compound & case & theory & remark & surface reaction energy ΔE, each adsorbate in its own cell [eV] \\
\hline
CH3OH* → CH2OH* + H* on Mo(110) precovered with 2.7 CH2CHCH2/nm² & simulation cell of 1.12 nm² in the surface plane & RPBE//rev-vdW-DF2 & not checked against measurements & -0.06 \\
CCHCHCC(a) → CCHCHC(a) + C(a) on the ruthenium (0001) surface & - & rev-vdW-DF2 & not checked against measurements & -0.61 \\